1. VWB4 (Pmmm): MACE-MPA-0 (machine-learned potential) energy of mixing from VB2 and WB2 in the P6/mmm structure -24.86 meV/atom